Computed values

BLYP predicts that the F<sub>2</sub>NiPd (11-20) surface [#166] (film 8.6 angstroms in thickness) has a net magnetic moment of 0.47 μB per atom. r2SCAN-L gives V<sub>Co</sub><sup>0</sup> (site 3 of 3) in Co<sub>3</sub>FeSi<sub>4</sub>Y<sub>2</sub> [#115] (pure-element reservoirs, 40-atom supercell) (remark: doubtful: it includes the strain energy of another functional's geometry) a formation energy of 1.76 eV. r2SCAN+rVV10 predicts that Bi<sub>Sn</sub> in Sb<sub>2</sub>SnTe<sub>4</sub> [#166] (substituted fraction x = 1/4) has a lattice constant a of 4.372 Å, a lattice constant c of 41.49 Å, a mean distance from the doped site to its 6 nearest neighbours of 3.153 Å and a change in volume per atom of 0.370 %. MGGAC predicts that Co<sub>Ni</sub><sup>0</sup> in CCo<sub>2</sub>NiSc [#123] (30-site supercell) has a density of states within about 0.4 eV of the Fermi level of 0.630 states/eV per atom. r2SCAN+rVV10 predicts that Pb substituting for In (site 2 of 3) in In3Al5P6As2 [Pm] (1 in 6) (remark: doubtful: it includes the strain energy of another functional's geometry) has a substitution energy of 1.80 eV. DFT-r2SCAN gives Pd<sub>Pb</sub> in O<sub>2</sub>Pb [#62] (substituted fraction x = 1/8) a substitution energy of 1.89 eV. BEEF-vdW predicts that Sr<sub>Y</sub> in β-O<sub>7</sub>Si<sub>2</sub>Y<sub>2</sub> (substituted fraction x = 1/6) has a net spin moment of the cell of 0.995 μB and a largest spin moment on one atom of 0.162 μB. DFT-HSE06 predicts that Cr<sub>3</sub>V [#63] has a calculated band gap of 0.00 eV.